DFT results

NiAu4Cu3 (Pmmm, #47), neutral Ni vacancy (V_Ni), 32-atom simulation cell by DFT (LDA) -> mean density of states in a window of roughly ±0.4 eV centred on E_F 0.441 states/eV per atom
NbMoPt2Al4 (Pmm2, #25), neutral Pt vacancy (V_Pt) (next to 6 Al, 4 Nb and 2 Pt), 32-atom simulation cell by DFT-r2SCAN -> mean density of states in a window of roughly ±0.4 eV centred on E_F 0.517 states/eV per atom
Rb2TaF2Br4 (C2/m, #12), Te dopant on a Br site (Te_Br) (site 2 of 2), on 1 of 16 sublattice sites by TASK -> mean density of states in a window of roughly ±0.4 eV centred on E_F 0.257 states/eV per atom
HfRh2Ga (I4/mmm, #139), Ni dopant on a Rh site (Ni_Rh), on 1 of 16 sublattice sites by HSE03 -> mean density of states in a window of roughly ±0.4 eV centred on E_F 0.264 states/eV per atom
BaCa2Zn2Ga2 (R-3m) by EV93 -> mean density of states in a window of roughly ±0.4 eV centred on E_F 0.503 states/eV per atom
Cu3AuAg2Zn8 (Pm) by DFT-r2SCAN -> mean density of states in a window of roughly ±0.4 eV centred on E_F 0.233 states/eV per atom
Pt8PdCu2 (P-1, #2) by DFT-r2SCAN -> mean density of states in a window of roughly ±0.4 eV centred on E_F 1.113 states/eV per atom
PtPd5 (C2/m), neutral H interstitial, 36-atom cell by DFT-r2SCAN -> mean density of states in a window of roughly ±0.4 eV centred on E_F 1.598 states/eV per atom
TaNb2WCo12 (P3m1), V substituting for Nb (site 1 of 2), 1 in 6 by DFT-HSE06 -> mean density of states in a window of roughly ±0.4 eV centred on E_F 0.454 states/eV per atom
Mg2Al3B10 (P6/mmm, #191), P dopant on a B site (P_B) (site 2 of 3), 2.5% P doping by r2SCAN+D4 -> mean density of states in a window of roughly ±0.4 eV centred on E_F 0.091 states/eV per atom
Ga5Al7 (C2/m, #12), neutral Ga vacancy (V_Ga) (next to 10 Al and 2 Ga), 36-atom simulation cell by DFT-r2SCAN -> mean density of states in a window of roughly ±0.4 eV centred on E_F 0.380 states/eV per atom
Ti2TaNbAl12 (P4/mmm), Hg substituting for Al (next to 8 Al and 4 Nb), 8.33% Hg by DFT (LDA) -> mean density of states in a window of roughly ±0.4 eV centred on E_F 0.427 states/eV per atom
Pt2Si3 (P63/mmc, #194), As dopant on a Si site (As_Si) (6-fold site), on 1 of 24 sublattice sites by AM05 -> mean density of states in a window of roughly ±0.4 eV centred on E_F 0.313 states/eV per atom
BaLaPd2As2 (P-3m1, #164) by DFT-r2SCAN -> mean density of states in a window of roughly ±0.4 eV centred on E_F 0.315 states/eV per atom
TiAg2Al9 (P4/mmm, #123) by AM05 -> mean density of states in a window of roughly ±0.4 eV centred on E_F 0.419 states/eV per atom
AuIn2 (Fm-3m, #225), Ge dopant on an In site (Ge_In), on 1 of 16 sublattice sites by DFT-HSE06 -> mean density of states in a window of roughly ±0.4 eV centred on E_F 0.296 states/eV per atom
Y3SnTe2 (C2/m, #12), Zr dopant on an Y site (Zr_Y) (site 2 of 2), on 1 of 15 sublattice sites by DFT-r2SCAN -> mean density of states in a window of roughly ±0.4 eV centred on E_F 0.370 states/eV per atom
Nb5Si3 (Fmmm, #69), vanadium dopant on a Si site (10-fold site), on 1 of 12 sublattice sites by DFT-r2SCAN -> mean density of states in a window of roughly ±0.4 eV centred on E_F 0.447 states/eV per atom
TiSi2 (P3212, #153) by r2SCAN+SOC -> mean density of states in a window of roughly ±0.4 eV centred on E_F 0.381 states/eV per atom
Y6Se2S3 (C2/m, #12), La dopant on an Y site (La_Y) (next to 6 S), on 1 of 18 sublattice sites by DFT-HSE06 -> mean density of states in a window of roughly ±0.4 eV centred on E_F 0.489 states/eV per atom
Mg3Rh3In (R-3m, #166) by DFT-r2SCAN -> mean density of states in a window of roughly ±0.4 eV centred on E_F 0.282 states/eV per atom
Au3Zn13 (Amm2) by DFT-r2SCAN (remark: doubtful) -> mean density of states in a window of roughly ±0.4 eV centred on E_F 0.259 states/eV per atom
Au2Ag7InSn2 (P3m1, #156), neutral In vacancy (V_In), 48-atom simulation cell by DFT-PBEsol -> mean density of states in a window of roughly ±0.4 eV centred on E_F 0.306 states/eV per atom
SrMg2Ag2Sn2 (R-3m, #166), neutral Mg antisite on the Sr site (Mg_Sr), 28-atom simulation cell by DFT-PBEsol -> mean density of states in a window of roughly ±0.4 eV centred on E_F 0.274 states/eV per atom